Simulation summary

[r²SCAN] Gd1 O8 P2 Y1 (I-4m2, no. 119): ΘCW = -0.15 K
[r2SCAN+rVV10] La5 S2 Se5 (C2/m, no. 12): n(La 5d) per atom summed over filled states = 1.8, n(La 4f) per atom summed over filled states = 0.2, barycentre of the filled part of the La 4f band referenced to the Fermi energy = -3.19 eV, n(Se 4p) per atom summed over filled states = 4.6, barycentre of the filled part of the Se 4p band referenced to the Fermi energy = -3.74 eV, n(S 3p) per atom summed over filled states = 4.6
[r²SCAN] Ba6 Ga1 Zn5 (Cmmm, no. 65): 400–700 nm absorption cross section per volume of a sphere in water in the small-particle limit = 36 μm²/μm³, 700–1350 nm absorption cross section per volume of a sphere in water in the small-particle limit = 7.5 μm²/μm³
[r²SCAN] Cs1 F5 H4 (I4_1/a, no. 88): magnitude of CQ(H) = 0.201 MHz, highest pure quadrupole resonance frequency of hydrogen = 0.151 MHz
[GW (G0W0 from r2SCAN)] La4 O12 Ti3 (R-3, no. 148): quasiparticle weight at the valence band maximum = 0.75, Z_CBM = 0.76
[r²SCAN] Cr1 Ir3 (Pm-3m, no. 221): R at λ = 450 nm = 68 %, R at λ = 550 nm = 67 %, R at λ = 633 nm = 59 %, R at λ = 650 nm = 58 %
[r²SCAN] In1 La1 Mg1 (P-62m, no. 189): n(In 5p) per atom summed over filled states = 2.9, barycentre of the filled part of the In 5p band referenced to the Fermi energy = -1.56 eV
[r²SCAN] N12 Rb2 Zn1 (Pca2_1, no. 29): B0 = 16 GPa